{"compound": "wurtzite CdS", "space_group": "P63mc", "system": "-0.8% biaxial strain in the (0001) plane", "method": "GW (G0W0 from PBE)", "computed electronic band gap [eV]": 1.80, "experiment": "unstrained CdS (P63mc): band gap 2.42 eV (bulk)"}